zinc blende InP, oxygen substitutional on phosphorus, charge +1, no free-carrier scattering, 1e20 defects/cm³ / PBEsol (partly with r²SCAN force constants) + T-matrix and Boltzmann transport (remark: the same calculation in r2SCAN missed its lab check on dopants that give free carriers; the change in the bonds probably reaches beyond the atoms calculated) / mean phonon-defect scattering rate from the mass change alone (0.5 THz): 0.00099 ns⁻¹ / mean phonon-defect scattering rate from the mass change alone (1 THz): 0.021 ns⁻¹ / mean phonon-defect scattering rate from the mass change alone (1.5 THz): 0.21 ns⁻¹ / mean phonon-defect scattering rate from the mass change alone (2 THz): 0.84 ns⁻¹ / mean phonon-defect scattering rate from the mass change alone (3 THz): 0.11 ns⁻¹
aqueous [Sc(NH3)(H2O)7]³⁺, square antiprismatic, singlet / ωB97M-V/SMD//B3LYP-D4 with no outer waters / intrinsic atomic orbital charge on Sc: 1.50 e / intrinsic atomic orbital charge on the ammonia ligand: 0.23 e / mean intrinsic atomic orbital charge per water ligand: 0.18 e / intrinsic atomic orbital charge on the most positive H: 0.439 e
amorphous HfO2 with 6.7 OH per nm², reaction O-H* + HfCp2Cl2 → O-Hf(C5H5)Cl2* + CpH (HfCp2Cl2 = dichlorobis(cyclopentadienyl)hafnium) at a full inhibitor layer of (dimethylamino)trimethylsilane (bound by SiMe3(NMe2) + H* → SiC3H9* + C2H7N; 2.5 per nm²), 1.19 nm² cell, gas at 10 Pa / transition-state theory on ωB97M-V//r²SCAN+rVV10 (remark: not checked against measurements; from a constrained structure, not a true saddle; one patch of a glass that a learned potential made; with estimated vibrations) / log10 of the rate constant of the reaction from the adsorbed state in s⁻¹ (250 °C): -15.6
a free-standing (-101) film of 5 cation layers cut from monoclinic (P21/c) ZrO2, bare / one-shot HSE06 on r²SCAN+rVV10 orbitals and geometries (remark: not checked against measurements; the k-mesh can miss a band edge) / electron affinity (from the bulk band edge, mean of both faces): 2.34 eV
amorphous InGaZnO4 of low density (5.53 g/cm³), O atom (of a hydroxyl; neighbours In at 2.06 Å (which has 5 O), In at 2.10 Å (6 O); H at 0.988 Å; 0.99 Å from the defect) at interstitial H (charge +1; as a hydroxyl; nearest metals In at 2.6 Å, In at 2.6 Å, Ga at 2.8 Å, Zn at 3.1 Å and In at 3.1 Å) / r2SCAN meta-GGA (remark: such values missed their lab check; a learned potential made the glass; includes a lasting rearrangement of the glass; the sign means little, as η is near 1) / quadrupole coupling C_Q of ¹⁷O: 6.02 MHz / field-gradient asymmetry η: 0.80
pristine W(110), SiH3(NSi2H6) adsorbed on a full inhibitor layer of (dimethylamino)trimethylsilane (bound by SiMe3(NMe2) → SiC5H14N* + ½ H2; 2.0 per nm²), less one molecule per cell,, 1.48 nm² cell, gas at 10 Pa / transition-state theory on optB88-vdW//r²SCAN+rVV10 (remark: not checked against measurements; with estimated vibrations) / log10 of the equilibrium fractional coverage by the intact molecule, ignoring reactions (250 °C): 0.0
amorphous In-Ga-Zn-O (In:Ga:Zn = 10:1:1), In atom (bonded to 6 O; 3.64 Å from the defect) at an O vacancy (charge 0; the missing O was bonded to 3 In; nearest metals In at 1.7 Å, In at 2.1 Å, In at 2.1 Å, In at 3.1 Å and In at 3.6 Å) / r2SCAN meta-GGA (remark: such values missed their lab check, which had only other elements; a learned potential made the glass) / quadrupole coupling C_Q of ¹¹⁵In: -124 MHz / field-gradient asymmetry η: 0.55
gaseous V(NMe2), name: (dimethylamido)vanadium / B2GP-PLYP-D3(BJ)//ωB97X-D3(BJ) (remark: not checked against measurements) / vertical ionization energy: 6.15 eV / adiabatic ionization energy: 6.05 eV / vertical electron affinity: 0.51 eV / adiabatic electron affinity: 0.57 eV / anion vertical detachment energy: 0.59 eV
perovskite KNbO3, (001) film at -3% biaxial strain, space group P4mm, pseudocubic axes a ≤ b, single domain at 0 K and fixed strain / DFT-LDA (remark: the same calculation in r2SCAN+rVV10 missed its lab check; the cell is polar, so this may be a frozen ferroelectric's response) / mean static permittivity: 57.0 / static permittivity normal to the film: 14.2 / static permittivity along a: 78.4 / static permittivity along b: 78.4 / static permittivity along c: 14.2
free pair of neutral phosphorus and tungsten atoms, lowest electronic state found, relative to the separate atoms / scalar-relativistic CCSD(T) (remark: not checked against measurements; lacks spin-orbit coupling, which matters here) / interaction energy (1.6 Å apart): 4.215 eV / interaction energy (1.8 Å apart): -1.787 eV / interaction energy (2 Å apart): -3.716 eV
gaseous AlCl2(SH), name: dichloro(sulfanyl)aluminium / PBE0-D3(BJ)//ωB97X-D3(BJ) (remark: not checked against measurements) / vertical ionization energy: 10.49 eV / adiabatic ionization energy: 9.99 eV / adiabatic electron affinity: 1.23 eV / anion vertical detachment energy: 2.38 eV
alpha-Al2O3 [No. 167], nickel in an interstitial position, charge +2, 2 unpaired electrons, no free-carrier scattering, 1e20 defects/cm³ / r²SCAN + T-matrix and Boltzmann transport (remark: this method missed its lab check on dopants that give free carriers; the defect's scattering is probably a little low; leaves out scattering by the defect's spin or reorientation) / lattice thermal conductivity at 300 K (perpendicular to c): 30.1 W/(m K) / lattice thermal conductivity at 300 K (along c): 31.4 W/(m K)
elementary step cyclo[CH(CH2CH3)CH2CH2CH2CH2CH2]* → cyclo[C(CH2CH3)CH2CH2CH2CH2CH2]* + H* on the Mo(111) surface / harmonic transition-state theory on rev-vdW-DF2 (remark: this method missed its lab check on barriers) / log10 of the forward rate constant in s⁻¹ (200 °C): 8.1 / log10 of the forward rate constant in s⁻¹ (300 °C): 8.8 / log10 of the forward rate constant in s⁻¹ (400 °C): 9.4 / log10 of the backward rate constant in s⁻¹ (300 °C, per site at unit coverages): 7.8 / log10 of the reaction probability per collision from the gas (300 °C): -1.3
hydrogen-terminated Si(001)-2×1 surface with SB steps in the rebonded configuration, reaction H* + H* → H2(g) (recombinative desorption) at two neighbouring rebonded atoms at a step's foot (Si-H and Si-H), 4.73 nm² cell / transition-state theory on ωB97M-V//r²SCAN+rVV10 (remark: r2SCAN+rVV10 missed its lab check on barriers) / log10 of the rate constant of crossing the barrier in s⁻¹ (400 °C): -6.7 / log10 of the rate constant of crossing the barrier in s⁻¹ (600 °C): -1.9 / log10 of the rate constant of crossing the barrier in s⁻¹ (800 °C): 1.1 / log10 of the rate constant of crossing the barrier in s⁻¹ (1000 °C): 3.2
clean ruthenium (0001) surface, ordered monolayer of the phosphonic acid C2H7O3P (R-PO(OH)2 → RPO3H* + ½ H2, R = ethyl) / rev-vdW-DF2 (remark: not checked against measurements; a small difference, which magnifies errors) / reaction energy per added molecule (on going from 3.17 to 3.97 per nm², negative if favourable): -2.2 eV / reaction energy per added molecule (on going from 3.97 to 4.54 per nm², negative if favourable): -2.6 eV
Si-N bond breaking by H3PO4(aq) in SiBN modeled as a Si(OH)3-NHBH2 cluster, 3 further explicit waters, etchant at 1 mol/L, direct path with no adduct / ωB97M-V/C-PCM//B3LYP-D4 (remark: this method missed its lab check) / Gibbs energy of the reactant complex relative to the separated reactants (25 °C): 9.2 kJ/mol / Gibbs energy of the transition state relative to the separated reactants (Si-O forms and Si-N breaks, 25 °C): 101.0 kJ/mol / Gibbs energy of the product complex relative to the separated reactants (25 °C): -28.4 kJ/mol
otherwise H-passivated (110) surface of Ge, loss peak (mostly the Ge-H stretch of GeH bonded to three Ge) in the infrared difference spectrum (after less before, reacting groups only, field normal to the surface, 20 cm-1 line width) of the step AsH3(g) → AsH2* + H* (at two bonded surface atoms (bare Ge and bare Ge)), 1.4 nm² cell / r²SCAN+rVV10 (remark: the product may have lower forms) / harmonic wavenumber: 2019 cm-1
O2Si [No. 152], α-quartz structure, in tension along [0001], other stresses relaxed / RPBE / true tensile stress (at 1% tensile strain): 0.90 GPa / true tensile stress (at 2.5% tensile strain): 2.20 GPa / true tensile stress (at 5% tensile strain): 4.88 GPa / true tensile stress (at 6.2% tensile strain): 6.41 GPa / true tensile stress (at 7.5% tensile strain): 8.01 GPa / true tensile stress (at 10% tensile strain): 11.4 GPa
abstraction reaction ScCl3 + SiH3 → ScCl2 + SiH3Cl in the gas phase / PW6B95-D3(BJ)//ωB97X-D3(BJ) (remark: the same calculation in ωB97M-V missed its lab check on transition metals' reaction enthalpies) / reaction enthalpy at 298 K: 41.6 kJ/mol
gaseous PH2(OSiMe3)⁺, doublet, cation of: (trimethylsiloxy)phosphine / ωB97X-D3(BJ) / P-H distance (center to ligand): 1.412 Å / P-O distance: 1.524 Å / H-P-H angle: 109 degrees / smallest H-P-O angle: 109 degrees / largest H-P-O angle: 113 degrees
amorphous MoO3 with 4.1 OH/nm² (model of the native oxide on Mo), reaction MoCl5 → MoCl4* + Cl*, 1.46 nm² cell, gas at 10 Pa / transition-state theory on r²SCAN+rVV10 (remark: this method missed its lab check on sticking probabilities; an upper limit; from a constrained structure, not a true saddle; one patch of a glass that a learned potential made; with estimated vibrations) / log10 of the prefactor of the reaction from the adsorbed state in s⁻¹ (250 °C): 12.9 / log10 of the rate constant of the reaction from the adsorbed state in s⁻¹ (250 °C): 8.8
amorphous Ta2O5 with 4.7 OH per nm², reaction O-H* + Ru(EtCp)2 → O-Ru(EtCp)* + EtCpH (Ru(EtCp)2 = bis(ethylcyclopentadienyl)ruthenium) at a full inhibitor layer of (dimethylamino)trimethylsilane (bound by SiMe3(NMe2) + H* → SiC3H9* + C2H7N; 3.9 per nm²), less one molecule per cell,, 1.27 nm² cell / optB88-vdW//r²SCAN+rVV10 (remark: not checked against measurements; crowded by its periodic images; one patch of a glass that a learned potential made; the slab has a lower form) / activation barrier (from the adsorbed state): 2.48 eV
coincidence interface of Ru(0001) with Ti(0001), matched at 16:13 surface cells, rotated by 13.9°, Ti strained by 2.2% and 2.2% / r2SCAN meta-GGA (remark: not checked against measurements; an idealized interface) / work of cleaving inside the Ru, leaving its interfacial layer attached: 4.37 J/m²
In-Ga-O in the amorphous phase (In:Ga at. ratio 1:5), O atom (bonded to 3 In and 1 Ga; 3.05 Å from the defect) at interstitial H (charge -1; as H on metal; nearest metals Ga at 1.6 Å, In at 2.5 Å, Ga at 3.0 Å, Ga at 3.2 Å and Ga at 3.5 Å) / LAK on r²SCAN geometries (remark: such values missed their lab check; a learned potential made the glass; usually not the lowest form at this charge) / quadrupole coupling C_Q of ¹⁷O: 2.23 MHz
In-Zn-O in the amorphous phase (In:Zn at. ratio 1:3), O atom (bonded to 4 Zn; 3.13 Å from the defect) at interstitial H (charge -1; as a hydroxyl; nearest metals Zn at 2.3 Å, Zn at 2.4 Å, Zn at 2.5 Å, Zn at 2.7 Å and Zn at 2.9 Å) / LAK on r²SCAN geometries (remark: such values missed their lab check; a learned potential made the glass; it may ionize in a larger cell; metals trap two of the electrons, and in HSE06 such forms are almost never as stable as charge +1; includes a lasting rearrangement of the glass) / quadrupole coupling C_Q of ¹⁷O: 0.95 MHz
NH2NH adsorbed on Rh(211) / rev-vdW-DF2 (remark: this method missed its lab check) / formation energy (against NH3(g) and H2(g)): 0.30 eV
the gas-phase dissociative electron attachment e⁻ + ZnBrI → ZnI⁻ + Br / r²SCAN-D4//ωB97X-D3(BJ) (remark: not checked against measurements) / thermochemical threshold energy at 0 K: 1.58 eV
wurtzite AlN with B on 8.33% of the cation sites, (0001) film at +3% biaxial strain, one quasi-random Al44B4N48 cell, lowest unconstrained path found for polarization reversal in 48 formula units / r2SCAN meta-GGA (remark: not checked against measurements) / switching barrier: 72.5 meV per formula unit
gas-phase reaction SeH(OiPr) → SeH2 + Me2CO / PBE0-D3(BJ) (remark: not checked against measurements) / reaction enthalpy at 298 K: -51.5 kJ/mol / reaction entropy at 298 K and 1 bar: 161 J/(mol K)
second intermediate in the aqueous cleavage of the Si-Si bond of SiH(SiH3)(OH)-SiH3 (a cluster model of silicon) by OH⁻, 3 further explicit waters, etchant at 1 mol/L, associative path; at this point: with the bond broken and a new group on the center / ωB97M-V/SMD//B3LYP-D4 / intrinsic atomic orbital charge on the central Si: 1.22 e / intrinsic atomic orbital charge on the leaving Si: -0.24 e
amorphous In-Ga-Zn-O (In:Ga:Zn = 1:1:2), hydroxyl's O at interstitial H (charge -1; with two electrons trapped on metals) / LAK ΔSCF on r²SCAN geometries (remark: a learned potential made the glass; some sites may ionize in a larger cell; some sites aren't minima in HSE06; most sites include a lasting rearrangement of the glass; most sites are probably less stable than at charge +1) / scatter (1σ) of the core-level O 1s binding-energy shift (over 21 sites): 0.42 eV
Ga-Zn-O in the amorphous phase (Ga:Zn at. ratio 1:1), Zn atom (bonded to 4 O at 1.90 to 2.07 Å), defect-free, quenched sample 1 / HSE06 on r²SCAN geometries (remark: such values missed their lab check; a learned potential made the glass) / quadrupole coupling C_Q of ⁶⁷Zn: -26.3 MHz